DFT results

formula; symmetry; functional; result
rhombohedral Eu2PbI6; R-3m, #166; r2SCAN+rVV10; "5p-projected electron count per I site in the occupied bands 5.3; centroid of the occupied I 5p PDOS (E_VBM = 0) -3.75 eV"
Ag8AuZn2; C2/m; r2SCAN meta-GGA; "shear modulus 26.1 GPa; E 72.5 GPa; negative ratio of transverse to axial strain 0.39; crystallographic density Dx 10.7 g/cc; bulk modulus under hydrostatic loading 109 GPa; A^U 2.3"